harmonic transition-state theory on optB88-vdW//rev-vdW-DF2 predicts that the surface reaction SiH3SiHSiH3(ad) → SiH3SiH(ad) + SiH3(ad) on Si-terminated MoSi2(10-11) (hexagonal phase) (remark: the same calculation in rev-vdW-DF2 missed its lab check on barriers; the surface itself rearranges; a lower path, on which other bonds change too, may exist; the barrier may be far too high, as the path may not begin at the reactant's lowest pose) has a base-10 logarithm of the per-site reverse rate constant in s⁻¹ at 300 °C and unit coverages of 4.1.